{"compound": "amorphous 10:1:1 indium-gallium-zinc oxide", "system": "O atom (bonded to 4 In; 2.66 Å from the defect) at interstitial H (charge -1; as H on metal; nearest metals In at 1.9 Å, In at 1.9 Å, In at 2.4 Å, Zn at 2.7 Å and In at 3.0 Å)", "method": "r²SCAN", "remark": "not checked against measurements; a learned potential made the glass; usually not the lowest form at this charge; without the cell's charged background, about 0.2 eV higher per unit of positive charge; with the core hole its sign may differ", "initial-state O 1s core-level binding energy shift relative to the O average in the defect-free film [eV]": -0.17, "O 1s BE shift (initial state only, same atom, defective minus pristine) [eV]": 0.01}
{"compound": "amorphous 3:1:1 indium-gallium-zinc oxide", "system": "O atom (bonded to 1 In and 3 Zn; 3.84 Å from the defect) at interstitial H (charge -1; as a hydroxyl; nearest metals Zn at 2.3 Å, Zn at 2.4 Å, Ga at 2.5 Å, Ga at 2.6 Å and In at 2.6 Å)", "method": "r²SCAN", "remark": "not checked against measurements; a learned potential made the glass; it may ionize in a larger cell; metals trap two of the electrons, and in HSE06 such forms are almost never as stable as charge +1; without the cell's charged background, about 0.2 eV higher per unit of positive charge; with the core hole its sign may differ", "initial-state O 1s core-level binding energy shift relative to the O average in the defect-free film [eV]": 0.32, "O 1s BE shift (initial state only, same atom, defective minus pristine) [eV]": 0.09}
{"compound": "amorphous In-Ga-O with In:Ga = 1:1", "system": "O atom (bonded to 2 In and 2 Ga; 3.32 Å from the defect) at interstitial H (charge +1; as a hydroxyl; nearest metals Ga at 2.4 Å, In at 2.7 Å, In at 2.8 Å, Ga at 3.1 Å and Ga at 3.3 Å)", "method": "r²SCAN", "remark": "not checked against measurements; a learned potential made the glass; without the cell's charged background, about 0.2 eV higher per unit of positive charge; with the core hole its sign may differ", "initial-state O 1s core-level binding energy shift relative to the O average in the defect-free film [eV]": 0.06, "O 1s BE shift (initial state only, same atom, defective minus pristine) [eV]": -0.04}
{"compound": "amorphous In-Zn-O with In:Zn = 1:5", "system": "O atom (bonded to 1 In and 3 Zn; 2.42 Å from the defect) at interstitial H (charge -1; as H on metal; nearest metals Zn at 1.6 Å, Zn at 1.7 Å, Zn at 2.7 Å, Zn at 2.8 Å and In at 2.8 Å)", "method": "r²SCAN", "remark": "not checked against measurements; a learned potential made the glass; usually not the lowest form at this charge; without the cell's charged background, about 0.2 eV higher per unit of positive charge; with the core hole its sign may differ", "initial-state O 1s core-level binding energy shift relative to the O average in the defect-free film [eV]": 0.32, "O 1s BE shift (initial state only, same atom, defective minus pristine) [eV]": -0.47}
{"compound": "amorphous InGaZnO4 quenched at 270 K/ps", "system": "O atom (bonded to 1 In and 3 Zn; 2.80 Å from the defect) at an O vacancy holding two H (charge 0; as two H on metals; the missing O was bonded to 2 In and 2 Zn; nearest metals Zn at 1.8 Å, Zn at 2.0 Å, In at 2.2 Å, Ga at 3.4 Å and Ga at 3.5 Å)", "method": "r²SCAN", "remark": "not checked against measurements; a learned potential made the glass; includes a lasting rearrangement of the glass; with the core hole its sign may differ", "initial-state O 1s core-level binding energy shift relative to the O average in the defect-free film [eV]": 0.29, "O 1s BE shift (initial state only, same atom, defective minus pristine) [eV]": 0.16}
{"compound": "amorphous 2:1:1 indium-gallium-zinc oxide", "system": "O atom (bonded to 2 In and 1 Ga; 2.98 Å from the defect) at an O vacancy holding one H (charge +1; as H on metal; the missing O was bonded to 2 In and 2 Zn; nearest metals Zn at 1.8 Å, Zn at 2.0 Å, In at 2.3 Å, In at 2.6 Å and Ga at 3.4 Å)", "method": "r²SCAN", "remark": "not checked against measurements; a learned potential made the glass; without the cell's charged background, about 0.2 eV higher per unit of positive charge; with the core hole its sign may differ", "initial-state O 1s core-level binding energy shift relative to the O average in the defect-free film [eV]": -0.01, "O 1s BE shift (initial state only, same atom, defective minus pristine) [eV]": 0.24}
{"compound": "amorphous In-Ga-O with In:Ga = 1:5", "system": "O atom (neighbours Ga at 1.83 Å (which has 4 O), Ga at 1.90 Å (4 O), Ga at 2.05 Å (4 O); 2.29 Å from the defect) at an O vacancy holding one H (charge -1; as H on metal; the missing O was bonded to 3 Ga; nearest metals Ga at 1.8 Å, Ga at 1.9 Å, Ga at 2.2 Å, Ga at 3.3 Å and Ga at 3.9 Å)", "method": "r²SCAN", "remark": "not checked against measurements; a learned potential made the glass; metals trap two of the electrons, and in HSE06 such forms are almost never as stable as charge +1; without the cell's charged background, about 0.2 eV higher per unit of positive charge; with the core hole its sign may differ", "initial-state O 1s core-level binding energy shift relative to the O average in the defect-free film [eV]": 0.21, "O 1s BE shift (initial state only, same atom, defective minus pristine) [eV]": 0.61}
{"compound": "amorphous In-Zn oxide (In:Zn = 1:3)", "system": "O atom (bonded to 3 In and 1 Zn; 3.59 Å from the defect) at an O vacancy holding one H (charge +1; as H on metal; the missing O was bonded to 1 In and 3 Zn; nearest metals Zn at 1.9 Å, Zn at 2.0 Å, In at 2.3 Å, Zn at 2.4 Å and Zn at 3.1 Å)", "method": "r²SCAN", "remark": "not checked against measurements; a learned potential made the glass; without the cell's charged background, about 0.2 eV higher per unit of positive charge; with the core hole its sign may differ", "initial-state O 1s core-level binding energy shift relative to the O average in the defect-free film [eV]": -0.17, "O 1s BE shift (initial state only, same atom, defective minus pristine) [eV]": 0.19}
{"compound": "amorphous In-Zn-O with In:Zn = 1:2", "system": "O atom (bonded to 2 In and 2 Zn; 3.92 Å from the defect) at interstitial H (charge -1; as a hydroxyl; nearest metals Zn at 2.3 Å, Zn at 2.4 Å, Zn at 2.5 Å, In at 2.8 Å and Zn at 3.0 Å)", "method": "r²SCAN", "remark": "not checked against measurements; a learned potential made the glass; metals trap two of the electrons, and in HSE06 such forms are almost never as stable as charge +1; without the cell's charged background, about 0.2 eV higher per unit of positive charge; with the core hole its sign may differ", "initial-state O 1s core-level binding energy shift relative to the O average in the defect-free film [eV]": 0.38, "O 1s BE shift (initial state only, same atom, defective minus pristine) [eV]": -0.05}
{"compound": "amorphous In-Ga-Zn oxide (In:Ga:Zn = 5:1:3)", "system": "O atom (bonded to 2 In, 1 Ga and 1 Zn; 3.52 Å from the defect) at an O vacancy (charge 0; the missing O was bonded to 4 In; nearest metals In at 1.8 Å, In at 2.2 Å, In at 2.3 Å, In at 2.5 Å and In at 3.7 Å)", "method": "r²SCAN", "remark": "not checked against measurements; a learned potential made the glass; with the core hole its sign may differ", "initial-state O 1s core-level binding energy shift relative to the O average in the defect-free film [eV]": 0.04, "O 1s BE shift (initial state only, same atom, defective minus pristine) [eV]": 0.06}
{"compound": "amorphous In-Ga oxide (In:Ga = 2:1)", "system": "O atom (bonded to 2 In and 1 Ga; to 3 In and 1 Ga without the defect; 1.66 Å from the defect) at an O vacancy (charge +2; the missing O was bonded to 2 In and 1 Ga; nearest metals Ga at 1.8 Å, In at 2.5 Å, In at 2.6 Å, In at 2.9 Å and In at 3.4 Å)", "method": "r²SCAN", "remark": "not checked against measurements; a learned potential made the glass; includes a lasting rearrangement of the glass; without the cell's charged background, about 0.2 eV higher per unit of positive charge; with the core hole its sign may differ", "initial-state O 1s core-level binding energy shift relative to the O average in the defect-free film [eV]": 0.18, "O 1s BE shift (initial state only, same atom, defective minus pristine) [eV]": 0.32}
{"compound": "amorphous 1:2:1 indium-gallium-zinc oxide", "system": "O atom (bonded to 2 In and 1 Ga; to 3 In and 1 Ga without the defect; 2.20 Å from the defect) at an O vacancy (charge +2; the missing O was bonded to 3 In; nearest metals In at 2.3 Å, In at 2.5 Å, In at 2.7 Å, Ga at 3.3 Å and Ga at 3.9 Å)", "method": "r²SCAN", "remark": "not checked against measurements; a learned potential made the glass; without the cell's charged background, about 0.2 eV higher per unit of positive charge; with the core hole its sign may differ", "initial-state O 1s core-level binding energy shift relative to the O average in the defect-free film [eV]": 0.42, "O 1s BE shift (initial state only, same atom, defective minus pristine) [eV]": 0.51}
{"compound": "amorphous 3:2:1 indium-gallium-zinc oxide", "system": "O atom (bonded to 1 In, 1 Ga and 1 Zn; 2.28 Å from the defect) at interstitial H (charge -1; as a hydroxyl; nearest metals Zn at 2.6 Å, Ga at 2.6 Å, In at 2.8 Å, Ga at 2.9 Å and Zn at 3.3 Å)", "method": "r²SCAN", "remark": "not checked against measurements; a learned potential made the glass; metals trap two of the electrons, and in HSE06 such forms are almost never as stable as charge +1; includes a lasting rearrangement of the glass; without the cell's charged background, about 0.2 eV higher per unit of positive charge; with the core hole its sign may differ", "initial-state O 1s core-level binding energy shift relative to the O average in the defect-free film [eV]": -0.50, "O 1s BE shift (initial state only, same atom, defective minus pristine) [eV]": 0.15}
{"compound": "amorphous In-Zn-O with In:Zn = 2:1", "system": "O atom (bonded to 4 In; 3.18 Å from the defect) at an O vacancy (charge 0; the missing O was bonded to 3 In; nearest metals In at 1.4 Å, In at 2.1 Å, In at 2.4 Å, In at 3.3 Å and In at 3.3 Å)", "method": "r²SCAN", "remark": "not checked against measurements; a learned potential made the glass; with the core hole its sign may differ", "initial-state O 1s core-level binding energy shift relative to the O average in the defect-free film [eV]": 0.28, "O 1s BE shift (initial state only, same atom, defective minus pristine) [eV]": 0.01}
{"compound": "amorphous 4:2:3 indium-gallium-zinc oxide", "system": "O atom (bonded to 1 In, 1 Ga and 1 Zn; 3.15 Å from the defect) at interstitial H (charge -1; as a hydroxyl; nearest metals Zn at 2.3 Å, Ga at 2.3 Å, Zn at 2.6 Å, Zn at 2.7 Å and In at 2.7 Å)", "method": "r²SCAN", "remark": "not checked against measurements; a learned potential made the glass; metals trap two of the electrons, and in HSE06 such forms are almost never as stable as charge +1; without the cell's charged background, about 0.2 eV higher per unit of positive charge; with the core hole its sign may differ", "initial-state O 1s core-level binding energy shift relative to the O average in the defect-free film [eV]": 0.12, "O 1s BE shift (initial state only, same atom, defective minus pristine) [eV]": -0.02}
{"compound": "amorphous 1:1:2 indium-gallium-zinc oxide", "system": "O atom (bonded to 1 In and 2 Ga; 2.96 Å from the defect) at interstitial H (charge -1; as a hydroxyl; nearest metals Zn at 2.4 Å, Zn at 2.5 Å, Zn at 2.6 Å, In at 2.8 Å and Zn at 3.1 Å)", "method": "r²SCAN", "remark": "not checked against measurements; a learned potential made the glass; it may ionize in a larger cell; metals trap two of the electrons, and in HSE06 such forms are almost never as stable as charge +1; without the cell's charged background, about 0.2 eV higher per unit of positive charge; with the core hole its sign may differ", "initial-state O 1s core-level binding energy shift relative to the O average in the defect-free film [eV]": -0.30, "O 1s BE shift (initial state only, same atom, defective minus pristine) [eV]": -0.22}